Calculated properties

Co5CuTe8 in F-43m by r2SCAN -> modulus of rigidity (G) 36 GPa, modulus of elasticity in tension 92 GPa
Al4Ac in I4/mmm by r2SCAN -> modulus of rigidity (G) 35 GPa, modulus of elasticity in tension 91 GPa